First-principles data

We ran r²SCAN+rVV10 with HSE06 band edges on Ga on Cd's site in wurtzite CdS [P63mc] (with the pure elements as reservoirs) (remark: not checked against measurements) and found that its formation energy with the Fermi level at midgap is -0.44 eV and its most stable charge state with the Fermi level at midgap is 1 e.
We ran DD-RSH-CAM on cadmium at the aluminum position in GaAl7N8 [Cm] (an ordered alloy, on the 2a site with 4 N neighbours at a mean 1.90 Å) and found that its nearest-neighbor Cd-N distance (charge state +1) is 2.09 angstrom, its Cd displacement from the ideal lattice site, charge state +1 is 0.09 angstrom, its nearest-neighbor Cd-N distance (charge state 0) is 2.13 angstrom, its Cd displacement from the ideal lattice site, charge state 0 is 0.09 angstrom, its nearest-neighbor Cd-N distance (charge state -1) is 2.16 angstrom and its Cd displacement from the ideal lattice site, charge state -1 is 0.02 angstrom.
We ran r²SCAN+rVV10 on the reaction [C4H12NSi]* + Ru(tmm)(CO)3 → [C4H12NSi]Ru(tmm)(CO)2* + CO (Ru(tmm)(CO)3 = tricarbonyl(trimethylenemethane)ruthenium) at a full inhibitor layer of bis(dimethylamino)dimethylsilane (bound by SiMe2(NMe2)2 + H* → SiC4H12N* + C2H7N; 0.7 per nm²) on methyl-terminated amorphous SiO2 with residual OH (2.8 Si-CH3 and 1.4 OH per nm²), a model of SiOCH (1.45 nm² cell) (remark: an unconfirmed saddle; one patch of a glass that a learned potential made; the slab may have a lower form) and found that its q_B(reacting N, TS) from Bader charge analysis is -1.47 e, its q_B(reacting Ru, TS) from Bader charge analysis is 0.87 e and its q_B(reacting C, TS) from Bader charge analysis is 1.12 e.
We ran RPBE on r²SCAN geometries on dissolved Cu in Al3Sc [Pm-3m] (rich limits set by the pure elements or spontaneous vacancies, ignoring other compounds) (remark: the same calculation in r2SCAN missed its lab check) and found that its Al-rich equilibrium activation enthalpy of diffusion via V_Al, with its most stable site as the zero of energy is 2.42 eV and its equilibrium E_a for Al-vacancy-assisted diffusion from the ground-state site, Sc-rich is 1.83 eV.
We ran r²SCAN-D4//ωB97X-D3(BJ) on the gas-phase reaction MoOF4 + SiH(NH2)3 → MoH(OSi(NH2)3)F4 (second reactant: a molecular model of a hydride on nitride; surface modeled: silicon nitride) (remark: not checked against measurements; another of the model's groups binds in the highest saddle, which may lie too low) and found that its H(TS) − H(separated reactants) at 298 K on the singlet (S = 0) surface is 44.4 kJ/mol.
We ran HSE06 (partly with r²SCAN force constants) + T-matrix and Boltzmann transport on Cr on Ga's site in wurtzite GaN [P63mc] (charge +1, 2 unpaired electrons, no free-carrier scattering, averaged over directions) (remark: the same calculation in r2SCAN missed its lab check on dopants that give free carriers; the defect's scattering is probably a little low; leaves out scattering by the defect's spin or reorientation; the change in the bonds probably reaches beyond the atoms calculated; from a small supercell, whose images affect the defect strongly) and found that its defect density required to reduce the lattice thermal conductivity by 10% at 300 K is 3.7e+19 per cm³ and its defect density required to reduce the lattice thermal conductivity by 50% at 300 K is 7.9e+20 per cm³.
We ran rev-vdW-DF2 on the decomposition of chemisorbed or physisorbed CH3CH(CH3)NH2 to surface-bound CH3CH(CH3)NH and H on Al/Ni-terminated NiAl(110) and found that its breaking N-H bond distance at the TS is 1.69 angstrom, its transition-state imaginary-mode wavenumber with immobile slab atoms, sign dropped is 534 cm^-1, its q_ads(TS), net Bader charge is -0.64 e and its ZPE correction to E_a,fwd is -0.24 eV.
We ran HSE06+rVV10 on r²SCAN+rVV10 geometries on single bismuth adatom on suspended monolayer WS2 (1H polytype) without defects (remark: not checked against measurements; assumes that the spin changes freely) and found that its trans-sheet penetration energy barrier measured from the as-landed position is 8.51 eV.